According to r²SCAN, Zr10Te11 (P3m1) (non-spin-polarized) has a formation energy of -0.99 eV per atom.
At the r²SCAN level, HfNb2C2 (R-3m) shows a formation energy of -0.78 eV per atom.
According to r²SCAN, Al4Ge3O12 (P2/m) has a formation energy of -2.59 eV per atom.
According to r²SCAN, Zr20Sb12N3I (P-31m) has a formation energy of -0.96 eV per atom.
At the r²SCAN level, Nb2VRe (P4/mmm) (non-spin-polarized) shows a formation energy of -0.21 eV per atom.
According to r2SCANh, Sr2CdAs2 (Cmc21) has a formation energy of -1.17 eV per atom.
According to r²SCAN, Mo5TcGe6Si6 (P2/c) has a formation energy of -0.31 eV per atom.
At the r2SCAN+rVV10 level, Mg2Zn16P6Se9 (F222) shows a formation energy of -0.60 eV per atom.
According to r2SCANh, Ca24PdSn3O32 (Amm2) has a formation energy of -2.86 eV per atom.
At the r2SCAN+rVV10 level, Cd3Al2Si3P8 (Pc) shows a formation energy of -0.38 eV per atom.
At the r²SCAN level, Ba2Sr4Y3W6N18 (Immm) shows a formation energy of -1.19 eV per atom.
At the r2SCAN+rVV10 level, Cs5Y6CuSe12 (P321) shows a formation energy of -1.93 eV per atom.
At the r²SCAN level, BaAl2O4 (P2_12_12_1) shows a formation energy of -3.33 eV per atom. When BaAl2O4 (P63) is measured, the formation enthalpy is -557.88 kcal/mol (298 K).
At the r²SCAN level, Ba2Sb7I (P2_13) shows a formation energy of -0.69 eV per atom.
According to PBEsol, La3As2Se (Immm) has a formation energy of -1.75 eV per atom.
According to r²SCAN, MgZn2Te2Se (P3m1) has a formation energy of -0.85 eV per atom.
At the r²SCAN level, ordered Cs0.5Li0.5Pt2Al4 (R-3m) shows a formation energy of -0.83 eV per atom.
According to r²SCAN, W2AlC (P6_3/mmc) has a formation energy of 0.10 eV per atom.
At the r²SCAN level, SnSiO3 (P2/c) shows a formation energy of -2.34 eV per atom.
According to r2SCAN+rVV10, PbSbTeSeI (R-3m) has a formation energy of -0.43 eV per atom.
At the r²SCAN level, PaPdGa4Sn (Pmm2) shows a formation energy of -0.39 eV per atom.
At the r²SCAN level, MoPO4 (Cmcm) shows a formation energy of -2.14 eV per atom.
According to r²SCAN, Rh4Al3Sn2 (I4/mmm) has a formation energy of -0.80 eV per atom.
At the r²SCAN level, Th2RhP (Cmcm) shows a formation energy of -1.29 eV per atom.
According to HSE06, Ac2Se3 (I-42d) has a formation energy of -2.30 eV per atom.
At the r²SCAN level, CdZnGaAsS2 (P3m1) shows a formation energy of -0.70 eV per atom.
According to r²SCAN, Ca3AgSi3 (Imm2) has a formation energy of -0.49 eV per atom.
According to r2SCANh, CaMg15Ge16AsN31 (P1) has a formation energy of -0.68 eV per atom.
At the r²SCAN level, Li6Pt2Cu (R-3m) shows a formation energy of -0.39 eV per atom.
At the r2SCAN+rVV10 level, Ag3SbSe4 (I-42m) shows a formation energy of -0.12 eV per atom.
According to r2SCAN+rVV10, AsO2 (P21) has a formation energy of -1.23 eV per atom. Measurements on As2O4 (phase not stated) find a formation enthalpy of -189.7 kcal/mol (298 K).
At the r2SCAN+rVV10 level, Y4As2Te3 (P-3m1) shows a formation energy of -1.65 eV per atom.